Calculated properties

r2SCAN predicts that corundum-type vanadium(III) oxide (10$\bar{1}$1) (thickness t = 4.0 Å) has a total magnetic moment per atom of 0.4 μ_B/atom.
optB86b-vdW gives Sr2Mn4SiGe3 in Amm2 (remark: doubtful: the result may owe much to the strain of another method's geometry) a total magnetic moment per atom of 1.3 μ_B/atom.
HISS gives NiO$_4$Te (110) in Imma (thickness t = 8.5 Å) (remark: not the ground state) a total magnetic moment per atom of 0.2 μ_B/atom.
HISS gives a (010)-oriented slab of Ni$_2$Pt (about 11 Å thick, with palladium in place of the outermost nickel) (remark: doubtful: the cells may be in different spin or electronic states, so their differences needn't come from the stated change) a total magnetic moment per atom of 0.7 μ_B/atom.
r2SCAN predicts that NbO$_4$V (001) in P2/c (thickness t = 5.0 Å) has a total magnetic moment per atom of 0.3 μ_B/atom.
HSE06 predicts that the (11-20) surface of CoNi3Cu2 in P3m1 (4.9 Å film) has a total magnetic moment per atom of 0.8 μ_B/atom.
LDA gives the (001) surface of MnAsSe in P21/c (8.0 Å film) a total magnetic moment per atom of 0.4 μ_B/atom.
r2SCAN+rVV10 gives Fe$_2$NbTe$_3$ in P2$_1$/m a total magnetic moment per atom of 0.8 μ_B/atom.
PBEsol gives MnNiP (100) in P4/nmm (thickness t = 8.4 Å) a total magnetic moment per atom of 0.8 μ_B/atom.
HSE06 predicts that CuNi$_3$ (110) in P4/mmm (thickness t = 8.7 Å) (remark: doubtful: the run may have ended in a false, metastable or unconverged electronic or spin state) has a total magnetic moment per atom of 0.6 μ_B/atom.
BEEF-vdW predicts that V3RuTe6 in R-3 (remark: not the ground state) has a total magnetic moment per atom of 0.5 μ_B/atom.
r2SCAN predicts that the (10-11) surface of Mn2Fe2Co in R-3m (6.3 Å film) has a total magnetic moment per atom of 3.0 μ_B/atom.
HSE06 predicts that CdCl$_6$InTi (11$\bar{2}$0) in P312 (thickness t = 13.2 Å) has a total magnetic moment per atom of 0.1 μ_B/atom.
r2SCAN gives a (110) film of MgTiCuIn (about 11 Å thick, with Al for the outermost In) a total magnetic moment per atom of 0.3 μ_B/atom.
HISS predicts that Fe$_4$MgSn$_6$ (100) in I$\bar{4}$2m (thickness t = 9.8 Å) has a total magnetic moment per atom of 1.0 μ_B/atom.
v2-sregTM predicts that CrRh (110) in P4/mmm (thickness t = 11.1 Å) has a total magnetic moment per atom of 1.5 μ_B/atom.
PBEsol+SOC predicts that MnC2O6 in R-3 has a total magnetic moment per atom of 0.3 μ_B/atom.
rev-vdW-DF2+SOC gives a sheet of MnSbTe in P3m1 (1 layer) a total magnetic moment per atom of 0.9 μ_B/atom.
HSE06 predicts that CoPtAl2 in P21 has a total magnetic moment per atom of 0.3 μ_B/atom.
AM05 predicts that MnNi$_3$Rh$_3$Ta in Amm2 has a total magnetic moment per atom of 0.5 μ_B/atom.
r2SCAN predicts that Fe$_3$Ni$_5$Pt$_2$ (110) in P4/mmm (thickness t = 7.3 Å) has a total magnetic moment per atom of 1.4 μ_B/atom.
PBEsol gives F$_6$FeY (001) in Fm$\bar{3}$m (thickness t = 8.2 Å) a total magnetic moment per atom of 0.6 μ_B/atom.
r2SCAN gives Co$_2$Mo$_3$NiSi$_3$ (11$\bar{2}$0) in P3m1 (thickness t = 3.8 Å) a total magnetic moment per atom of 0.2 μ_B/atom.
optB88-vdW gives AlCo$_2$ in Cmmm a total magnetic moment per atom of 0.6 μ_B/atom.